Simulation summary

Formula  Case  Method  Remark  Result
substitutional O on the Se site in freestanding InSe monolayer  -  HSE06 hybrid DFT  such sites, shapes and spins missed their lab check  total spin magnetization for charge state 0 0.0 μB; O–In bond length to the nearest neighbor (q = 0) 2.15 Å; Bader charge of the O atom in charge state 0 -1.27 e
Re on Mo's site in free-standing monolayer MoSSe (Janus 2H)  -  HSE06 hybrid DFT  such sites, shapes and spins missed their lab check  total spin magnetization for charge state +1 0.0 μB; Re–S bond length to the nearest neighbor (q = +1) 2.37 Å; Bader charge of the Re atom in charge state +1 0.86 e; total spin magnetization for charge state 0 1 μB; Re–S bond length to the nearest neighbor (q = 0) 2.35 Å; Bader charge of the Re atom in charge state 0 0.89 e
near-interfacial V_O defect with one Cl atom added, a-SiO₂ on a-InGaZnO₄, model #2  0.4 Å into the amorphous SiO2 from interface 1  HSE06 hybrid DFT  one site in one model  total spin magnetic moment (q = +1) 0.00 μB; shortest bond length of the Cl atom, to Si, charge state +1 2.116 Å; q_IAO(Cl), charge state +1 -0.17 e
N vacancy near the interface of Si₃N₄ on polar Al₀.₂₅Ga₀.₇₅N surfaces  2.3 Å into the amorphous Si3N4 from interface 2, the N face, (000-1), of Al0.25Ga0.75N against Si3N4, at a site bonded to 3 Si  HSE06 hybrid DFT  one site in one model; the defect moves or rebonds away from this site  total spin magnetic moment (q = +2) 1 μB; closest Si–Si distance across the vacancy at charge +2 3.16 Å; Hirshfeld spin population of the most spin-polarized atom, Si, charge state +2 0.52 μB
V_N near the interface of coherently strained Al₀.₂₅Ga₀.₇₅N on GaN(0001)  6.0 Å into the Al0.25Ga0.75N from interface 1, the Ga face, (0001), of GaN against Al0.25Ga0.75N, at a site bonded to 1 Al + 3 Ga  HSE06 hybrid DFT  one site in one model  total spin magnetic moment (q = +3) 0.00 μB; closest Ga–Ga distance across the vacancy at charge +3 3.85 Å
C_O with added F near the a-Al₂O₃/a-InGaZnO₄ interface  1.2 Å into the amorphous InGaZnO4 from interface 1  HSE06 hybrid DFT  one site in one model  total spin magnetic moment (q = +3) 0.00 μB
oxygen vacancy near the a-Al₂O₃/a-SiO₂ interface  2.6 Å into the amorphous Al2O3 from interface 1, at a site bonded to 3 Al  HSE06 hybrid DFT  one site in one model  total spin magnetic moment (q = 0) 0.00 μB; closest Al–Al distance across the vacancy at charge 0 2.73 Å
an N vacancy near the interface of SiO2 on Si3N4  1.8 Å into the amorphous Si3N4 from interface 1, at a site bonded to 3 Si  HSE06 hybrid DFT  one site in one model; the defect moves or rebonds away from this site  total spin magnetic moment (q = +1) 0.00 μB; closest Si–Si distance across the vacancy at charge +1 3.01 Å